First-principles data

| Crystal | Space group | Case | Method | Remark | Result |
|---|---|---|---|---|---|
| hafnium diselenide (HfSe2) | Pca2_1 | - | DFT (r2SCAN) | - | reciprocal of the direction-averaged inverse hole effective mass 0.290 m_0 |
| ZrBaN2 | P4/nmm | -1.5% uniaxial strain along [001] | DFT-PBEsol | - | reciprocal of the direction-averaged inverse hole effective mass 0.454 m_0; energy difference ΔE with respect to the unstrained lattice 1.376 meV atom⁻¹; applied uniaxial stress (σ > 0 for tension) -1.582 GPa |
| PbTlBr3 | Pm-3m | - | DFT-PBEsol | - | reciprocal of the direction-averaged inverse hole effective mass 0.114 m_0; energy per atom referenced to the Pnma structure 137.2 meV atom⁻¹ |
| Ag2HgSiSeTe3 | P1 | - | WC | doubtful | reciprocal of the direction-averaged inverse hole effective mass 0.436 m_0 |
| C7H4NiO2S7 | C2/c | - | TASK | doubtful | reciprocal of the direction-averaged inverse hole effective mass 5.655 m_0 |
| ScInPbI6 | P312 | - | DFT-PBEsol | - | reciprocal of the direction-averaged inverse hole effective mass 1.316 m_0; Hill shear modulus 4.75 GPa; polycrystalline Young's modulus (Hill) 12.91 GPa; single-crystal elastic constant C11 25.80 GPa; single-crystal elastic constant C12 17.31 GPa |
| C10H10Cl2HgN6O2 | P-1 | at 6 GPa | vdW-DF-cx | - | reciprocal of the direction-averaged inverse hole effective mass 1.319 m_0 |
| BaSi7P10 | P1 | - | DFT-PBEsol | - | reciprocal of the direction-averaged inverse hole effective mass 0.841 m_0 |
| SnPbMg2Se2Te2 | P3m1 | - | TASK | - | reciprocal of the direction-averaged inverse hole effective mass 0.649 m_0; median optical transition energy 4.955 eV |
| ordered Cs0.5Na0.5Br | P4/nmm | - | mTASK | doubtful | reciprocal of the direction-averaged inverse hole effective mass 1.548 m_0 |
| MnPbNa2P2O8 | P-3m1 | - | DFT-PBEsol | doubtful | reciprocal of the direction-averaged inverse hole effective mass 2.911 m_0 |
| CdN3 | P2_1/c | - | rev-vdW-DF2 | - | reciprocal of the direction-averaged inverse hole effective mass 0.522 m_0 |
| As2O3 | P-421c | - | vdW-DF-cx | - | reciprocal of the direction-averaged inverse hole effective mass 2.053 m_0 |
| SnSr2I6 | R-3m | - | DFT (LDA) | - | reciprocal of the direction-averaged inverse hole effective mass 2.012 m_0 |
| ordered Mg0.375Hg0.25Zn0.375S | P3m1 | - | DFT-PBEsol | - | reciprocal of the direction-averaged inverse hole effective mass 0.488 m_0 |
| AgBa2SbO6 | I4/m | -2.4% uniaxial strain along [001] | revTPSS | doubtful | reciprocal of the direction-averaged inverse hole effective mass 1.727 m_0 |